isolated neutral He–He atom pair, Φ = V/V<sub>C</sub>, with V<sub>C</sub> the bare-nucleus Coulomb repulsion, lowest electronic state found | scalar-relativistic r2SCAN (remark: this method missed its lab check on noble gases' repulsion below 80 eV) | ratio of the interatomic potential to the unscreened nuclear Coulomb repulsion at 2 Å: 0.00258 | ratio of the interatomic potential to the unscreened nuclear Coulomb repulsion at 2.2 Å: 0.00137
gas-phase dissociative electron attachment e⁻ + LaH(vinyl)2 → LaH(vinyl) + C2H3⁻ | ωB97M-V//ωB97X-D3(BJ) (remark: not checked against measurements) | thermochemical threshold at 0 K: 2.79 eV